First-principles data

HSE06 predicts that Sr2CuPtO6 [P21/c] has a calculated bandgap energy of 0.34 eV.